Simulation summary

Ta2Mo2TiC5 in I4/mmm
functional: DFT-PBEsol
calculated electronic band gap: 0.00 eV

HgSe in P6$_{3}$mc, no. 186
functional: HSEsol
calculated electronic band gap: 0.00 eV
experiment: HgSe (F-43m): band gap 0.0 eV (zero-gap material)

ordered SnS$_{0.2}$Se$_{0.8}$ in Immm, no. 71, same cell size and shape as Ge$_{5}$SSe$_{4}$
functional: DFT-r2SCAN
calculated electronic band gap: 0.00 eV

YSc$_{2}$N$_{3}$ in P$\bar{3}$m1, no. 164
functional: DFT-HSE06
remark: doubtful: the step to a band edge, which was taken from another method's bands, may not hold here
calculated electronic band gap: 0.90 eV